Ag3CuLa4 in P4/mmm, #123 by r²SCAN (remark: metallic, and in good metals electrons carry most of the heat) → bulk over shear modulus 2.92, longitudinal sound speed 3.30 km/s, transverse sound speed 1.60 km/s, mean sound speed 1.80 km/s, Debye temperature 179 K, minimum lattice thermal conductivity 0.40 W/(m K)
CuFeHf4P2 in Pm, #6 by r²SCAN → calculated band gap with spin-orbit coupling 0.00 eV
GaSO4F in P-1, #2 by r²SCAN → mean Bader charge (Ga) 2.19 e, mean Bader charge (S) 4.14 e, mean Bader charge (O) -1.40 e, mean Bader charge (F) -0.75 e
Ac2O2S in P-3m1, #164 by r2SCAN shifted to the HSE06 gap → refractive index at long wavelengths 2.10, electronic permittivity 4.42, refractive index at 589 nm 2.16, birefringence at long wavelengths 0.014, birefringence at 589 nm 0.015, Abbe number 28
C22H20N2O3 in P1, #1 by HSE06 → calculated least direct gap 3.16 eV, calculated band gap with spin-orbit coupling 3.16 eV
Rh3InSr2O8 in R3m, #160 by r²SCAN → mean electron effective mass 1.30 electron masses
KMnCl2F in P4/mmm by r2SCAN+U → mean Bader basin volume (K) 21.1 Å³, mean Bader basin volume (Mn) 10.8 Å³, mean Bader basin volume (Cl) 30.1 Å³, mean Bader basin volume (F) 16.3 Å³
InScBr4 in C2/m, #12 by r2SCAN+rVV10 → mean Bader basin volume (Sc) 10.5 Å³, mean Bader basin volume (In) 31.1 Å³, mean Bader basin volume (Br) 36.2 Å³
TlBaSBr in R3m by r2SCAN+rVV10 → quadrupole coupling size (Br) 7.37 MHz, highest NQR line (Br) 3.69 MHz
Zn2Ti3O8 in P63mc by r²SCAN → nearest neighbours (Ti–O) 1.91 Å, nearest neighbours (Zn–O) 1.95 Å
SnZn3Sb3 in R-3, #148 by r2SCAN+rVV10 → nearest neighbours (Zn–Sb) 2.69 Å, nearest neighbours (Sn–Sb) 3.08 Å
ZnGa6Al12 in R-3 by r²SCAN → nearest neighbours (Ga–Ga) 2.65 Å, nearest neighbours (Ga–Al) 2.66 Å, nearest neighbours (Zn–Al) 2.68 Å
SnCs2IBrCl2 in I4mm, #107 by r2SCAN+rVV10 → mean Bader charge (Cs) 0.86 e, mean Bader charge (Sn) 1.24 e, mean Bader charge (I) -0.72 e, mean Bader charge (Br) -0.74 e, mean Bader charge (Cl) -0.75 e
Ni8CoY3 in R-3m, #166 by r²SCAN → site moments (Co) 1.39 μB
Sn2URb3S6 in C2/m, #12 by r2SCAN+rVV10 → energy above hull 5 meV/atom, cohesive energy 4.08 eV/atom, density 4.55 g/cm³, formation energy with spin-orbit coupling -1.262 eV/atom
AcCrP2O8 in P-3, #147 by HSE06 → calculated least direct gap 5.44 eV, calculated band gap with spin-orbit coupling 5.38 eV